First-principles data

At the r²SCAN+rVV10 level, Li₄N₂Ni (Immm, No. 71) (remark: not the ground state) shows a maximum spin magnetic moment on a single atom of 1.172 μB.
According to PBEsol+U, Ba₂CoO₆U (Fm3̄m, No. 225) has a maximum spin magnetic moment on a single atom of 2.420 μB.
According to rev-vdW-DF2, HfTiBr6 (P-31m) (+4.5% biaxial strain in the (11-20) plane, other dimensions held) (remark: doubtful: the k-mesh, or the interpolation on it, may be too coarse) has a maximum spin magnetic moment on a single atom of 0.557 μB.
At the HSE06+D3(BJ) level, VMo3S7Se (P3m1) (on the lattice of NbMo3S7Se) shows a maximum spin magnetic moment on a single atom of 1.057 μB.
At the DFT-r2SCAN level, cesium hexafluoroosmate(V) (R3̄m, No. 166) shows a maximum spin magnetic moment on a single atom of 2.286 μB.
At the rSCAN level, CaCu₃Ge₃O₁₂Si (R3̄, No. 148) shows a maximum spin magnetic moment on a single atom of 0.655 μB.
According to DFT-PBEsol, CrH₆Na₃ (C2/m, No. 12) (-1.5% equibiaxial strain in (001)) has a maximum spin magnetic moment on a single atom of 2.638 μB, a median photon energy hν for optical transitions of 6.031 eV, a ΔE vs. the undeformed cell of 1.341 meV/atom and a direction-averaged in-plane stress σip (positive for tension) of -1.005 GPa.
At the BLYP level, CaNiO₃Pt₃S₅ (Cm, No. 8) (remark: not the ground state) shows a maximum spin magnetic moment on a single atom of 1.251 μB.
According to AM05, AlRu₃SbY (P6̄m2, No. 187) has a maximum spin magnetic moment on a single atom of 0.000 μB.
According to DFT-HSE06, Sr3MnN3 (P63/m) (-0.5% biaxial strain in the (0001) plane) has a maximum spin magnetic moment on a single atom of 1.857 μB.
At the SCAN+rVV10 level, BeMgMn₄Se₆ (P3m1, No. 156) shows a maximum spin magnetic moment on a single atom of 4.483 μB.
According to HSE06+D3(BJ), C10H12Br2CuN4O2 (P-1) (at 1 GPa) has a maximum spin magnetic moment on a single atom of 0.639 μB.
According to DFT-HSE06, CdCr₂O₆V (R3, No. 146) (uniaxial [112̄0] strain of +3%) has a maximum spin magnetic moment on a single atom of 2.617 μB.
According to DFT-r2SCAN, AgCl₆NaRu (P312, No. 149) has a maximum spin magnetic moment on a single atom of 1.295 μB.
At the DFT-r2SCAN level, BaIrO₆Pt (P312, No. 149) (+0.5% equibiaxial strain in (0001)) shows a maximum spin magnetic moment on a single atom of 1.362 μB, a ΔE vs. the undeformed cell of 0.414 meV/atom and a direction-averaged in-plane stress σip (positive for tension) of 1.033 GPa.
At the LDA+U level, AuCsMnTe₂ (Cmme, No. 67) (spin spiral with a rotation angle of 120°) shows a maximum spin magnetic moment on a single atom of 4.479 μB and an E − E(FM start) of -73.03 meV per Mn atom.
According to DFT-r2SCAN, VSnO4 (I41md) (spins parallel) has a maximum spin magnetic moment on a single atom of 1.022 μB.
At the SCAN level, F₆InVZn (P312, No. 149) (FM state) shows a maximum spin magnetic moment on a single atom of 1.896 μB.
At the PBEsol+SOC level, Co₃FeSc₄ (P4/mmm, No. 123) shows a maximum spin magnetic moment on a single atom of 0.309 μB and a maximum magnitude of the site-projected orbital moment of 0.029 μB.
At the DFT-HSE06 level, CrN₅Zr₄ (R3̄m, No. 166) shows a maximum spin magnetic moment on a single atom of 2.673 μB.
At the DFT-HSE06 level, AgCa₂CeS₄ (P2/m, No. 10) shows a maximum spin magnetic moment on a single atom of 0.974 μB.
According to DFT-PBEsol, NaCrHfTe4 (Cm) (spins alternating (010) planes) has a maximum spin magnetic moment on a single atom of 2.990 μB and an energy difference ΔE relative to the ferromagnetically initialised solution of -0.77 meV per Cr atom.
According to LDA+U, MnSn2O2Cl2 (C2/m) (spins parallel) has a maximum spin magnetic moment on a single atom of 4.020 μB.
According to DFT-r2SCAN, CoInLa₃S₇ (P6₃, No. 173) (AFM, alternating (0001) planes) has a maximum spin magnetic moment on a single atom of 1.851 μB.